Calculated properties

DFT-HSE06 run on Y2Hf2N3 (C2/m), (001) surface, 16.4 Å film finished: DOS within ~0.2 eV of EF = 0.324 states/eV per atom
WC run on BiNiO₄ (I4₁md, No. 109), (110) facet, 7.1 Å film finished: DOS within ~0.2 eV of EF = 0.384 states/eV per atom, spin polarization near EF = -49.43 %, largest atomic spin magnetic moment = 0.680 μ_B
DFT-r2SCAN run on ordered Sc₂In₀.₅Al₀.₅, (11-20) thin film, about 7 Å thick, with Cd for the outermost Al finished: DOS within ~0.2 eV of EF = 1.367 states/eV per atom
DFT-HSE06 run on Ni₅Cr (P4/mmm, No. 123), (101) facet, 9.5 Å film finished: DOS within ~0.2 eV of EF = 0.350 states/eV per atom, largest atomic spin magnetic moment = 3.391 μ_B
DFT-HSE06 run on ZrSc₂YSb₂ (I4mm, No. 107), (100) facet, 6.2 Å film finished: DOS within ~0.2 eV of EF = 0.684 states/eV per atom
DFT-r2SCAN run on RuWTa₄, (110) thin film, about 9 Å thick, with Os for the outermost Ru finished: DOS within ~0.2 eV of EF = 0.678 states/eV per atom
DFT-r2SCAN run on In₄ZnCa₅, (110) thin film, about 8 Å thick finished: DOS within ~0.2 eV of EF = 0.653 states/eV per atom
DFT-r2SCAN run on MgCa₂Ba (P4mm, No. 99), (110) facet, 8.7 Å film (remark: doubtful) finished: DOS within ~0.2 eV of EF = 1.275 states/eV per atom
DFT-PBEsol run on Co2NiAl (I-4m2), (100) surface, 9.1 Å film finished: DOS within ~0.2 eV of EF = 1.130 states/eV per atom, spin polarization near EF = -61.42 %, largest atomic spin magnetic moment = 1.727 μ_B
DFT (LDA) run on RuPt (R-3m), (11-20) surface, 8.1 Å film finished: DOS within ~0.2 eV of EF = 1.607 states/eV per atom
SOGGA run on Ta₈Ti (I4/mmm, No. 139), (100) facet, 9.8 Å film finished: DOS within ~0.2 eV of EF = 0.905 states/eV per atom
DFT-PBEsol run on CoRu₄, (0001) thin film, about 11 Å thick ({111} on the underlying cubic axes), with Fe for the outermost Ru finished: DOS within ~0.2 eV of EF = 1.675 states/eV per atom, spin polarization near EF = -29.04 %, largest atomic spin magnetic moment = 2.537 μ_B
mBEEF run on SrPtAuSn2, (100) film, about 9 Å thick (on the ordered crystal's own axes), with Ge for the outermost Sn (remark: doubtful) finished: DOS within ~0.2 eV of EF = 0.517 states/eV per atom
DFT-r2SCAN run on Sc₂MgN (P6₃/mmc, No. 194), (11-20) facet, 8.0 Å film finished: DOS within ~0.2 eV of EF = 0.955 states/eV per atom
DFT-PBEsol run on AlAu₂, (001) thin film, about 11 Å thick finished: DOS within ~0.2 eV of EF = 0.295 states/eV per atom
DFT-PBEsol run on Al₂LaBaGe₂ (P-3m1, No. 164), (11-20) facet, 6.4 Å film finished: DOS within ~0.2 eV of EF = 0.677 states/eV per atom
DFT-r2SCAN run on Ga₃Y (Pm-3m, No. 221), (111) facet, 7.3 Å film finished: DOS within ~0.2 eV of EF = 0.567 states/eV per atom
DFT-PBEsol run on TiSiGe (P2/c, No. 13), (001) facet, 4.2 Å film finished: DOS within ~0.2 eV of EF = 0.510 states/eV per atom
DFT-HSE06 run on Ni₂PtTi₂, (100) thin film, about 10 Å thick (on the ordered crystal's own axes) finished: DOS within ~0.2 eV of EF = 0.369 states/eV per atom
MS0 run on Cu₂NiTi (P2₁/m, No. 11), (010) facet, 7.5 Å film finished: DOS within ~0.2 eV of EF = 0.664 states/eV per atom
r2SCAN-L run on BiNiTe (P3m1, No. 156) finished: DOS within ~0.2 eV of EF = 0.421 states/eV per atom, Fermi-surface average of vF = 7.013 10⁵ m/s
DFT-HSE06 run on Al₈Cu₂Co₃ (Cmmm, No. 65), (110) facet, 19.6 Å film finished: DOS within ~0.2 eV of EF = 0.262 states/eV per atom
MS0 run on In₆Ir₄Sr (I-42m, No. 121), (001) facet, 5.0 Å film finished: DOS within ~0.2 eV of EF = 1.083 states/eV per atom
DFT-PBEsol run on InAu₄Pd, (100) thin film, about 9 Å thick (on the ordered crystal's own axes) (remark: doubtful) finished: DOS within ~0.2 eV of EF = 0.497 states/eV per atom